DFT results

Formula, System, Method, Longitudinal sound speed along c at open circuit [km/s]
Be-Si co-doped wurtzite AlN with 8.33% Be and 8.33% Si on the cation sites, "σ = 0, single SQS configuration, Al40Be4Si4N48", r2SCAN meta-GGA, 11.06